With r²SCAN, we obtain for Sr5Ni2Pd11 (P-6m2) (remark: the magnetic order is undecided) a largest atomic moment of 0.84 μB, a magnetisation of 0.07 T, a size of the spin polarisation at Fermi level of 52 % and a lead of parallel spins over the best other order of 0.0 meV per magnetic atom.

Calculations on NiCoSnS4 (P4/nmm) with r²SCAN+rVV10 (remark: the magnetic order is undecided) yield a largest atomic moment of 0.54 μB, a magnetisation of 0.00 T, a size of the spin polarisation at Fermi level of 0.00 % and a lead of parallel spins over the best other order of -3 meV per magnetic atom.